Calculations on ReHfS₂Te₂ (#156) with DFT-HSE06 yield a calculated band gap of 0.00 eV.
Calculations on Cr₄NbHf (#216) (+1.5% (110) biaxial strain) with DFT-PBEsol yield a calculated band gap of 0.00 eV.
With HSE06+D3, we obtain for HgPSeS₂ (#12) (at the lattice parameters of ZnPSeS₂) a calculated band gap of 1.80 eV.
With r2SCAN+D3(BJ), we obtain for GeBiSe3 (R-3) a calculated band gap of 0.65 eV.
With DFT-HSE06, we obtain for GaNi₂Co (#123) (-3% [001] uniaxial strain, lateral dimensions fixed) a calculated band gap of 0.00 eV.
Calculations on Si5C3 (R3m) (-1% uniaxial strain along [0001]) with DFT-HSE06 yield a calculated band gap of 0.00 eV.
Calculations on AlIn₃N₃P (#156) with DFT (LDA) yield a calculated band gap of 0.00 eV.
With DFT-HSE06, we obtain for SrAg₄Sb₂ (#166) (at the lattice parameters of Ag₄SrAs₂) a calculated band gap of 0.00 eV.
With DFT-HSE06, we obtain for GeSnSSe (#166) a calculated band gap of 0.00 eV.
With HSEsol, we obtain for ThAg₂K₂S₄ (#12) a calculated band gap of 2.31 eV.
Calculations on W2Mo2Si7Ge (I4mm) with HSEsol yield a calculated band gap of 0.00 eV.
With DFT-PBEsol, we obtain for Al₃CuY₂ (#8) a calculated band gap of 0.00 eV.
With DFT-PBEsol, we obtain for TlPbRbBr₆ (#149) (-0.75% (112̄0) biaxial strain) a calculated band gap of 1.34 eV.
Calculations on Al4SiGe3P4 (Cm) (-2% biaxial strain in the (001) plane) with DFT-HSE06 yield a calculated band gap of 1.14 eV.
With OFR2, we obtain for Cs2NaZnF6 (Fm-3m) (at 8 GPa) a calculated band gap of 0.00 eV.
With optB88-vdW, we obtain for AlIn₂Hf (#119) a calculated band gap of 0.00 eV.
Calculations on FeNb₂ (#164) (at the lattice parameters of Nb₂Ru) with HSE12s (remark: doubtful: the cell isn't fully relaxed) yield a calculated band gap of 0.00 eV.
With DFT-HSE06, we obtain for LuFrSe₂ (#166) (+1.6% (101̄0) biaxial strain) a calculated band gap of 2.52 eV.
With vdW-DF-cx, we obtain for TiPb2S3Se3 (P3m1) a calculated band gap of 0.00 eV.
With SCAN+rVV10, we obtain for InZnCsF₆ (#149) a calculated band gap of 4.92 eV.
Calculations on BaRhAsO6 (P312) (on the lattice of BaRhSbO6) with DFT-r2SCAN yield a calculated band gap of 0.33 eV.
Calculations on BaIrNiAu (R3m) (on the lattice of BaIrNiCu) with DFT-r2SCAN yield a calculated band gap of 0.00 eV.
With r2SCAN50, we obtain for Sr₂SeTe (#123) a calculated band gap of 4.96 eV.
Calculations on BeCd3SeTe3 (Cm) with DFT-PBEsol yield a calculated band gap of 0.80 eV.